vdW-DF3-opt1 gives the (1 0 0) surface of Ba3Au4 [Immm] (10.9 Å thick) a density of states within about 0.2 eV of the Fermi level of 0.649 states/eV per atom.

PET-MAD-S 1.6 (machine-learned potential) predicts that Zn4CdIn3Ga4 [I4mm] has a bulk modulus of 52 GPa.

DFT (PBEsol) predicts that the (100) surface of MgRu2Ge2 [I4/mmm] (6.3 Å film) has a density of states within about 0.2 eV of the Fermi level of 0.553 states/eV per atom.

rVV10 gives a Cu dopant on an Ag site in AgSe2O5 [P-1] (1-in-4 replacement) a substitution energy of -0.9 eV.

DFT (PBEsol) predicts that TiNbCo2Al10 [I4/mmm] has a density of states within about 0.4 eV of the Fermi level of 0.469 states/eV per atom and an energy of mixing from NbCoAl5 and TiCoAl5 in the P4/mmm structure of -2.368 meV/atom.

DFT (LDA) predicts that Sn5Ge3O8 [Pmm2] (remark: doubtful: the gap is so narrow that the bands may be inverted) has a hole mass (harmonic mean over directions) of 1.351 m_e.

MS-PBEl gives a Cd dopant on a Mg site (10-fold site) in BaMg8Al4 [I4/mmm] (1-in-32 replacement) a density of states within about 0.4 eV of the Fermi level of 0.375 states/eV per atom.

DFT (LDA) predicts that a neutral missing Co atom in CoGeTe [Pbca] (relative to the pure elements, supercell of 24 atoms) (remark: doubtful: it includes the strain energy of another functional's geometry) has a defect formation energy of 1.9 eV.

DFT (PBEsol) predicts that NiAu2 [I4/mmm] has a computed band gap of 0.0 eV.

DFT (r2SCAN) predicts that a sheet of Nb3WSe8 [Cm] (1L) has a density of states within about 0.2 eV of the Fermi level of 0.510 states/eV per atom.

DFT (r2SCAN) gives the (10-11) surface of MgNi2In4 [R-3m] (7.4 Å thick) a mean distance to the nearest neighbour of 2.600 Å, a distance between the film's outermost nuclei of 6.152 Å and a shortest distance between two atoms of 2.542 Å.

DFT (LDA) predicts that PbSn2CdTe4 [Pmmm] has a computed band gap of 0.0 eV.

DFT (PBEsol) gives a neutral missing Pd atom (site 1 of 5) in Pd12In3Sb [P4/mmm] (relative to the pure elements, supercell of 32 atoms) a defect formation energy of 1.4 eV.

Experiment gives bulk CoPS (pyrite-type derivative, tetragonal) a band gap of 0.4 eV (298 K). HISS predicts that the (1 0 0) surface of CoPS [Pmn2_1] (13.4 Å thick) has a computed band gap of 0.9 eV.

hybrid DFT (HSE06) predicts that the (0 0 1) surface of Ba3Au4Cu2 [C2/m] (8.7 Å thick) has a computed band gap of 0.0 eV.

vdW-DF predicts that the (110) surface of La2CoPtGe4 [Amm2] (7.6 Å film) has a net moment of 0.0 μB per atom.

DFT (r2SCAN) gives a neutral missing Pd atom (13-fold site) in Pd3Ag2Al [C2/m] (relative to the pure elements, supercell of 36 atoms) a defect formation energy of 1.4 eV.

DFT (r2SCAN) predicts that the (1 1 0) surface of NbNi2Al [P4/mmm] (5.9 Å thick) has a work function of 4.4 eV.

DFT (r2SCAN) gives a neutral Ga-on-Zr antisite defect (15-fold site) in Zr3GaO [Cmcm] (relative to the pure elements, supercell of 30 atoms) a defect formation energy of 1.3 eV.

DFT (r2SCAN) predicts that Mg5ZnGe3O12 [P1] has a mean electron mass of 0.40 electron masses.

r²SCAN-L predicts that HfTi2Te3 [P-62c] (remark: doubtful: it includes the strain energy of another functional's geometry) has an energy of formation of -0.7 eV per atom.

PBEsol+DMFT gives a Mn dopant on a Fe site (next to 2 Al and 12 Fe) in Fe3Al [P4/mmm] (1-in-24 replacement) a largest lasting moment of a d shell in the paramagnet of 2.868 μB and a largest instantaneous moment of a d shell of 3.206 μB.

PBEsol+DMFT gives MgMnIn4Se8 [R3m] (remark: not the ground state) a largest lasting moment of a d shell in the paramagnet of 4.510 μB and a largest instantaneous moment of a d shell of 4.551 μB.

DFT (PBEsol) predicts that the (11-20) surface of Gd2CCl [R-3m] (7.3 Å thick) has a mean distance to the nearest neighbour of 2.449 Å, a distance between the film's outermost nuclei of 5.531 Å and a shortest distance between two atoms of 2.272 Å.